Formula  Symmetry  Functional  Result
trigonal RbSc(SO4)2  P-3c1, trigonal  r2SCAN meta-GGA  calculated density 2.94 g/cm^3; formation energy with respect to competing phases -22 meV per atom; E_coh per atom 5.00 eV per atom
monoclinic CsNiO2  C2/m, monoclinic  r²SCAN+U  theoretical band gap Eg 1.90 eV
tetragonal CdNi2F6  P4_2/mnm, tetragonal  r²SCAN+U  bulk modulus B0 108 GPa
tetragonal Mg4VO5  I4/mmm, tetragonal  r2SCAN meta-GGA  bulk modulus B0 173 GPa
cubic Os2NbAl  Fm-3m, cubic  r2SCAN meta-GGA  calculated density 13.99 g/cm^3; formation energy with respect to competing phases -188 meV per atom; E_coh per atom 7.12 eV per atom; Fermi-level density of states 0.06 per eV per atom
tetragonal LiAlSiS4  I-4, tetragonal  HSEsol  E_f -1.12 eV per atom
rhombohedral MgSiF6 (magnesium hexafluorosilicate)  R-3, rhombohedral  DD-r²SCANH  theoretical band gap Eg 14.99 eV
tetragonal InAl3As4  I-42m, tetragonal  HSE06 hybrid DFT  theoretical band gap Eg 2.14 eV